When KNaZnS<sub>2</sub> (space group #15) is calculated with DSH, the calculated E<sub>gap</sub> is 4.6 eV.
When Mg<sub>3</sub>Zn<sub>2</sub>CdCl<sub>6</sub> (space group #12) is calculated with HSE03 (remark: doubtful: the cells may differ in a second way, such as a distortion that only some of them made, so their differences needn't come from the stated change), the calculated E<sub>gap</sub> is 0.7 eV.
We ran HISS on calcium hexafluoroplumbate (CaPbF<sub>6</sub>) (space group #225) (external pressure of 8 GPa) and found that its calculated E<sub>gap</sub> is 7.6 eV.
When MgCu<sub>2</sub>GeTeSe<sub>3</sub> (space group #8) is calculated with evGW@r²SCAN, the calculated E<sub>gap</sub> is 0.7 eV.